First-principles data

compound & space group & case & theory & remark & result \\
\hline
oxygen vacancy near the interface between Al$_2$O$_3$ and In-terminated InAs(001) & - & 1.1 Å into the amorphous Al2O3 from interface 2, the lower cation-terminated (001) face of InAs against Al2O3, at a site bonded to 2 Al + 1 In & HSE & one site in one model; one charge is only metastable; not converged with the cell's size; a lower structure may be missing; this method missed its lab check; includes rebonding & vertical transition level relative to the valence band maximum of InAs, q = +1 → +2 -0.18 eV; E$_{rel}$ (q: +1 → +2, after the vertical transition) 1.36 eV; configuration-coordinate difference ΔQ between the +2 and +1 charge states 16.8 amu^½ Å \\
hydroxylated α-Al$_2$O$_3$(0001) surface with 15.3 bridging OH groups per nm² & - & C atom (in C6H14AlO2; bonded to H, O and 2 C; one of 2 alike) of the adsorbed product of the step O-H* + Al(OiPr)3 → O-Al(OiPr)2* + iPrOH, surface coverage 0.73 nm⁻² & HSE06 ΔSCF on r²SCAN+rVV10 geometries & not checked against measurements; the product may have lower forms & core-level C 1s binding-energy shift (relative to C bonded to H, O and 2 C in gaseous Al(OiPr)3) -1.78 eV \\
bare (110)-oriented tungsten surface & - & Cl atom (bonded to Ta, and to W of the surface; one of 2 alike) of intact adsorbed TaCl5, surface coverage 0.88 nm⁻² & PBEsol ΔSCF on r²SCAN+rVV10 geometries & its lab check passed, but had no case like this; partly dissociated, with a bond stretched by over 18%; at best metastable, as a reacted form is lower & binding energy of the Cl 2p3/2 photoemission line (zero at the Fermi level, calibrated using one measured line) 199.27 eV \\
bare (111)-oriented silver surface & - & ordered monolayer of the thiol C6HF5S (R-SH → RS* + ½ H2, R = pentafluorophenyl), areal density 3.47 nm⁻², 2-molecule supercell & rev-vdW-DF2 & this kind of calculation missed its lab check; without the metal adatoms that real thiolates bind; such changes were mostly too negative & ΔΦ 0.91 eV \\
amorphous InGaZnO_x (In/Ga/Zn molar ratio 1/2/1) & - & Zn atom (bonded to 4 O; 2.59 Å from the defect) at interstitial H (charge -1; as a hydroxyl; nearest metals Ga at 2.4 Å, Zn at 2.6 Å, In at 3.0 Å, Ga at 3.1 Å and Ga at 3.5 Å) & r²SCAN & not checked against measurements; a learned potential made the glass; it may ionize in a larger cell; metals trap two of the electrons, and in HSE06 such forms are almost never as stable as charge +1; without the cell's charged background, about 0.2 eV higher per unit of positive charge; with the core hole its sign may differ & initial-state Zn 1s core-level binding energy shift relative to the Zn average in the defect-free film -0.07 eV; Zn 1s binding energy shift without final-state effects, relative to the same atom in the absence of the defect 0.16 eV \\
gaseous In2(C2H6NO)2(Et)4 in the saturated vapor over solid In2(C2H6NO)2(Et)4 (C2H6NO has SMILES NCC[O-]) & - & hypothetical molecular crystal isostructural with its aluminum counterpart, space group P21/c, 2 formula units per primitive cell & rev-vdW-DF2 & this method missed its lab check on differences between like compounds; melting and decomposition are ignored; this method overstates metal-organics' vapor pressures, on average over tenfold; this functional's sublimation energies depend on the pseudopotentials & vapor mole fraction y$_i$ at P$_{sat}$ = 1 Torr 0.99 \\
GaInSSe$_2$ monolayer (α-In$_2$Se$_3$ type, Se-Ga-S-In-Se bottom to top) & - & geometry optimized from a polar guess, CN 4 metal at the bottom and CN 6 metal at the top & r²SCAN+rVV10 & not checked against measurements & VBM at Γ relative to the vacuum level above -6.471 eV; conduction band minimum at Γ relative to the top vacuum level -5.596 eV \\
3C-SiC & - & Zn$_{Si}$ center, 3C polytype, charge +1, spin 3/2, about Td symmetry, nucleus: Zn with 4 C at 2.07 Å, part of the defect, 2.07 Å from the atom with the most spin & DD-PBE0 on HSE06 geometries & - & ⁶⁷Zn quadrupolar coupling constant C$_Q$ 0.00 MHz; Voronoi spin population of the atom 0.226 electrons \\
an extra Rh atom in amorphous SiO2 with one OH group to six Si & - & charge 0, mean over cells' lowest sites & r²SCAN & not checked against measurements; the glass is a bond-switching model & heat of solution relative to bulk Rh 3.20 eV; E$_{sol}$ (ref. free Rh atom) -2.20 eV \\
Si(111):H (1 H per topmost Si) & - & ordered monolayer of the alkene C9H10 (Si-H* + R-CH=CH2 → Si-CH2CH2R*, R = benzyl), areal density 3.91 nm⁻², 2-molecule supercell & rev-vdW-DF2 & this kind of calculation missed its lab check & molecular layer thickness, taken as the vertical distance from the uncoated surface's top atom to the layer's top atom, H not counted 7.3 Å \\
amorphous InGaZnO_x (In/Ga/Zn molar ratio 1/4/1) & - & O atom (bonded to 3 Ga; 3.21 Å from the defect) at an O vacancy (charge 0; the missing O was bonded to 1 In, 2 Ga and 1 Zn; nearest metals Ga at 1.5 Å, Zn at 1.7 Å, Ga at 2.3 Å, In at 2.3 Å and Ga at 3.5 Å) & HSE06 on r²SCAN geometries & such values missed their lab check; a learned potential made the glass & NQCC C_Q for ¹⁷O 6.37 MHz \\
aqueous-phase hydrolysis of the Ge-O linkage by water in the Ge(OH)$_3$-OGe(OH)$_3$ cluster representing GeO$_2$ & - & associative route in pure H₂O, 2 explicit waters in addition to the reactants & ωB97M-V/C-PCM//B3LYP-D4 & this method missed its lab check & Gibbs free energy of association of the separated reactants into the reactant complex at 25 °C 9.1 kJ/mol; relative Gibbs energy of TS1 (Ge-O formation, 25 °C, separated reactants taken as zero) 26.6 kJ/mol; relative Gibbs energy of intermediate 1 (adduct, 25 °C, separated reactants = 0) 19.9 kJ/mol; Gibbs free energy change from the separated reactants to the second intermediate, an adduct, at 25 °C 67.0 kJ/mol; ΔG of the product complex vs. separated reactants (25 °C) 13.0 kJ/mol \\
fluorite CeO$_2$ & - & Fe$_{i}$ center & DD-RSH-CAM & - & closest iron–oxygen distance, charge state +6 1.91 Å; closest iron–oxygen distance, charge state +5 1.93 Å; closest iron–oxygen distance, charge state +4 1.92 Å; closest iron–oxygen distance, charge state +3 1.92 Å; closest iron–oxygen distance, charge state +2 2.27 Å; closest iron–oxygen distance, charge state 0 2.20 Å \\
bare Mo(110) & - & band of the Al-C stretch of CH3 bonded to Al (one mode per cell) at the reacting site after the step AlMe3 → AlMe2* + Me*, 1.1 nm² cell & rev-vdW-DF2 & such values missed their lab check in r2SCAN+rVV10; the product may have lower forms & harmonic frequency 619 cm⁻¹ \\
reaction Ni(iPr-dad)2* → Ni(CH3CH(CH3)NCHCHNC(CH3)CH3)(iPr-dad)* + H* on Ni/Si-terminated NiSi(111) precovered with 0.6 iPr-dad per nm² & - & 1.54 nm² cell, iPr-dad: 1,4-diisopropyl-1,4-diazabutadiene & optB88-vdW//rev-vdW-DF2 & the same calculation in rev-vdW-DF2 missed its lab check on clean surfaces' barriers; any barrier to entering the layer is left out & transition-state energy relative to the gas-phase reactant -0.56 eV \\
amorphous InGaZnO_x (In/Ga/Zn molar ratio 3/1/2) & - & O atom (bonded to 3 In and 1 Zn; 3.34 Å from the defect) at an O vacancy (charge +2; the missing O was bonded to 2 In and 1 Zn; nearest metals Zn at 2.2 Å, In at 2.3 Å, In at 2.4 Å, Zn at 2.7 Å and In at 3.0 Å) & HSE06 on r²SCAN geometries & such values missed their lab check; a learned potential made the glass; includes a lasting rearrangement of the glass & NQCC C_Q for ¹⁷O -2.47 MHz \\
diffusion of subsurface Cl toward the Si-terminated tetragonal MoSi$_2$(112) surface & - & 1.2 Cl nm⁻², initial state: lowest-energy site 2.15–4.3 Å deep, final state: lowest-energy site ≤ 2.15 Å deep & BEEF-vdW on rescaled rev-vdW-DF2 geometries & not checked against measurements; metastable, as a structure with a displaced host atom lies over 1 eV lower; the saddle leads to a state with a displaced host atom; not the effective barrier, as the route passes a lower minimum that would trap the atom & E$_{TS}$ − E$_{IS}$ without zero-point energy 0.26 eV \\
monoclinic HfO$_2$ & P2$_1$/c & (Al$_{Hf}$ + Al$_{Hf}$) complex, charge -1, spin 1/2, about C1 symmetry, nucleus: Al with 6 O at 1.87 to 2.03 Å, part of the defect, 1.92 Å from the atom with the most spin & HSE & this charge is never the stable one; the isotropic part lacks core polarization & a$_{iso}$(²⁷Al) -20.6 MHz; ²⁷Al dipolar hyperfine coupling b (A$_∥$ = a$_{iso}$ + 2b) 1.05 MHz \\
amorphous In-Zn oxide (In:Zn = 5:1) & - & Zn atom (bonded to 4 O; 3.51 Å from the defect) at interstitial H (charge -1; as a hydroxyl; nearest metals Zn at 2.3 Å, Zn at 2.6 Å, In at 2.7 Å, In at 2.7 Å and In at 3.0 Å) & HSE06 on r²SCAN geometries & such values missed their lab check; a learned potential made the glass; it may ionize in a larger cell; metals trap two of the electrons, and in HSE06 such forms are almost never as stable as charge +1; includes a lasting rearrangement of the glass & ⁶⁷Zn quadrupolar coupling constant C_Q -23.9 MHz \\
NiSi$_2$ & Fm-3m & In$_{Ni}$ center & r²SCAN & - & In Bader charge 0.20 e; magnetic moment on the In atom 0 Bohr magnetons; relaxation volume 26.9 Å3; nearest In–Si separation 2.60 Å \\
monoclinic ZrO2 & P21/c & C on O's site next to Y on Zr's site, charge +2, spin 1/2, on the O site with 3 Zr at a mean 2.09 Å, about C1 symmetry, nucleus: Y with 6 O at 2.15 to 2.30 Å and 1 C at 2.67 Å, part of the defect, 2.67 Å from the atom with the most spin & PBEsol on HSE06 geometries & - & Voronoi spin population of the atom 0.001 electrons \\
α-cristobalite SiO2(101) with 4.9 single silanols per nm² & - & band of the bend of OH bonded to Si (mixed with the Si-O stretch of OH bonded to Si; motion of the slab's own bonds; the lower in wavenumber of 2 such; one mode per cell) at the reacting site before the step O-SiMe3* + Al2Me6 → O-Al2Me5* + SiMe4 (earlier: SiMe3(NMe2) binds at O-H and loses NMe2 as HNMe2), 1.6 nm² cell & r²SCAN+rVV10 & - & contrib. of named motion to band 38 % \\
a parallel bilayer of WSi2N4 sliding from AbBcBbA BcCaCcB to AbBcBbA CaAbAaC stacking & - & under a vertical pressure of 1 GPa, sites lettered from the bottom, anions in capitals & r²SCAN+rVV10 & not checked against measurements & monolayer 2D elastic constant C11 601.3 N/m; monolayer 2D elastic constant C12 168.4 N/m \\
a shorted capacitor of polar (Pca21) ZrO2 (001) between Ti-ended TiB2(0001) electrodes & - & 8 cation planes thick, AlB2-type TiB2 strained to fit the film, abrupt single-domain model, polarization counted from cubic fluorite, at the interface that the polarization points away from & r²SCAN+rVV10 & not checked against measurements; the film became distorted at an interface & areal number density of film O to electrode Ti contacts 22.5 per nm²; shortest distance from a film oxygen atom to an electrode titanium atom 2.06 Å; interatomic distance averaged over O(film)···Ti(electrode) contacts 2.16 Å; areal number density of film Zr to electrode Ti contacts 23.8 per nm²; shortest distance from a film zirconium atom to an electrode titanium atom 3.01 Å; interatomic distance averaged over Zr(film)···Ti(electrode) contacts 3.42 Å \\
zinc-blende GaAs & F-43m & Zn on Ga's site next to a vacancy of As, net spin 0 μB at charge +2 and 1 μB at charge +1 & r²SCAN & one charge is never the lowest (negative U); such values missed their lab check & relaxation energy in charge state +2, from the equilibrium geometry of charge state +1 0.48 eV; electron–phonon coupling strength (Huang–Rhys factor) in charge state +2, from the geometry of charge state +1 39; effective phonon energy at charge +2, +2/+1 configuration coordinate 12 meV; relaxation energy in charge state +1, from the equilibrium geometry of charge state +2 0.36 eV; electron–phonon coupling strength (Huang–Rhys factor) in charge state +1, from the geometry of charge state +2 31; effective phonon energy at charge +1, +2/+1 configuration coordinate 11 meV \\
Si$_2$CN$_4$ & Aea2 & S$_{N}$ center, at the 8b Wyckoff position with 1 C nearest neighbours, average distance 1.21 Å & DD-RSH-CAM & - & closest sulfur–carbon distance, charge state -1 1.81 Å; magnitude of the S displacement from its lattice site for defect charge -1 0.36 Å \\
antipolar orthorhombic (Pbca) Hf0.25Zr0.75O2 with Gd on 12.5% of the cation sites and compensating vacancies on 3.12% of the O sites & - & stress-free, one quasi-random Zr21Hf7Gd4O62 cell & r²SCAN & not checked against measurements & shortest lattice parameter of the pseudocubic cell 5.094 Å; intermediate pseudocubic lattice parameter 5.159 Å; longest edge of the pseudocubic cell 5.287 Å \\
Si$_3$H$_8$* → SiH$_3$SiH$_2$SiH$_2$* + H* step on Ni-terminated δ-Ni$_2$Si(100), indexed with b < a < c, at an Cl precoverage of 5.7 nm⁻² & - & periodic surface cell of 1.05 square nanometres & rev-vdW-DF2 & - & TS Si···H distance (bond cleavage) 2.08 Å; imaginary frequency of the transition state (magnitude, rigid slab) 399 cm⁻¹; net Bader charge of the adsorbate at the transition state 0.24 e; E$_{ZPE}$(TS) − E$_{ZPE}$(IS) -0.04 eV \\
surface reaction cyclo[C(CHCH$_2$)CHCHCHCH]* → cyclo[C(CHCH)CHCHCHCH]* + H* over the Al-terminated (10-11) plane of Ni$_2$Al$_3$ & - & - & harmonic transition-state theory on r²SCAN+rVV10//rev-vdW-DF2 & the same calculation in rev-vdW-DF2 missed its lab check on barriers & log₁₀ of the forward rate constant k$_f$ (s⁻¹) at 200 °C -4.6; log₁₀ of the forward rate constant k$_f$ (s⁻¹) at 300 °C -1.4; log₁₀ of the forward rate constant k$_f$ (s⁻¹) at 400 °C 0.8; log10 of the reverse rate constant in s⁻¹ at 300 °C, per site at unit coverages -0.3 \\
InGaZnO$_4$ & P2/m & (H$_{i}$ + N$_{O}$) complex, cation-ordered model, O sublattice site surrounded by 2 Ga + 2 Zn at 2.03 Å on average, spin moment 1 μB at charge +3 and 0 μB at charge +2, higher-energy local minimum at charge +2 & HSE & one charge is never the lowest (negative U); the pair isn't bound at some charges; such values missed their lab check & relaxation energy in charge state +3, from the equilibrium geometry of charge state +2 1.29 eV; electron–phonon coupling strength (Huang–Rhys factor) in charge state +3, from the geometry of charge state +2 42; effective phonon energy at charge +3, +3/+2 configuration coordinate 27 meV; relaxation energy in charge state +2, from the equilibrium geometry of charge state +3 1.52 eV; electron–phonon coupling strength (Huang–Rhys factor) in charge state +2, from the geometry of charge state +3 40; effective phonon energy at charge +2, +3/+2 configuration coordinate 35 meV \\
clean TiN(100) & - & one impact of a neutral 25 eV Kr atom, incident along the normal, aimed at a point 0.1 Å from the highest Ti atom, on a line that passes 0.10 Å from Ti 0.2 Å below the top and 0.10 Å from N 2.2 Å below the top, slab at 0 K, at the moment of the greatest force on the projectile & r²SCAN+rVV10 on r²SCAN geometries & not checked against measurements; one trajectory, not a mean & potential energy change ΔE$_{pot}$ from the resting slab and far-off projectile 11.69 eV \\
zinc-blende-type Al$_{0.75}$Sc$_{0.25}$N alloyed with Zn and Zr at cation fractions of 8.33% and 8.33%, respectively & - & zero stress, one Al$_{28}$Sc$_{12}$Zr$_4$Zn$_4$N$_{48}$ special quasirandom structure (SQS) & HSE06 on r²SCAN+rVV10 geometries & not checked against measurements & ΔE relative to wurtzite 110.0 meV per formula unit \\